Computed values

At the GGA-PBEsol level, Li<sub>2</sub>Hg<sub>2</sub>Al [No. 107] shows a formation energy from the elements of -0.3 eV atom⁻¹. At the r²SCAN level, NaCl-type BaTe shows a net magnetic moment μ of 0.0 μB/atom. According to r2SCAN+rVV10, Si<sub>7</sub>AsH<sub>7</sub> [No. 1] has an energy above the convex hull of competing phases of 41 meV atom⁻¹. At the HSE06+D3 level, TlInI<sub>2</sub> [No. 225] shows a calculated bandgap of 1.5 eV.